First-principles data

Q: What does r2SCAN meta-GGA give for B on Ga's site next to Sn on Ga's site in wurtzite GaN (P63mc) (charge +1, C1 symmetry, local vibrational mode: the 7th highest of 7, in a phonon gap)?
A: The share of the mode's kinetic energy (on the defect's B) is 0.22, the share of the mode's kinetic energy (on an N 1.70 Å from the defect's B) is 0.21, the share of the mode's kinetic energy (on an N 1.67 Å from the defect's B) is 0.16, the share of the mode's kinetic energy (on an N 1.65 Å from the defect's B) is 0.11, the share of the mode's kinetic energy (on an N 1.63 Å from the defect's B) is 0.11 and the angle of the motion from the c axis (for the defect's B) is 31 degrees.